{"formula": "VRh2Pt", "sg": "P4/mmm, #123", "xc": "LAK", "remark": "doubtful: the average over energy may be far from the value at the Fermi level itself, and can even change the other way", "density of states within about 0.2 eV of the Fermi level [states/eV per atom]": 0.894}
{"formula": "LaAlGe (lanthanum aluminum germanide)", "sg": "P6/mmm, #191", "xc": "mBEEF", "density of states within about 0.2 eV of the Fermi level [states/eV per atom]": 0.331}
{"formula": "Nb3C", "sg": "Immm, #71", "xc": "r2SCAN", "density of states within about 0.2 eV of the Fermi level [states/eV per atom]": 0.632, "mean Fermi velocity [10⁵ m/s]": 3.604, "Drude plasma energy (mean over directions) [eV]": 4.074, "resistivity times mean free path, ρλ (mean over directions) [10⁻¹⁶ Ω m²]": 12.45}
{"formula": "Sc3As2S", "sg": "Immm", "xc": "SOGGA11", "density of states within about 0.2 eV of the Fermi level [states/eV per atom]": 0.308}
{"formula": "Ni2AuIn", "sg": "P4/mmm, #123", "xc": "vdW-DF3-opt2", "remark": "doubtful: the average over energy may be far from the value at the Fermi level itself, and can even change the other way", "density of states within about 0.2 eV of the Fermi level [states/eV per atom]": 0.315}
{"formula": "TiRuCoP2", "sg": "I-4m2, #119", "xc": "HSE06", "density of states within about 0.2 eV of the Fermi level [states/eV per atom]": 0.354}
{"formula": "Mg3Hf2", "sg": "R-3m, #166", "xc": "LDA", "density of states within about 0.2 eV of the Fermi level [states/eV per atom]": 0.620}
{"formula": "NbWSe2Te2", "sg": "P3m1, #156", "xc": "PBEsol", "density of states within about 0.2 eV of the Fermi level [states/eV per atom]": 0.569}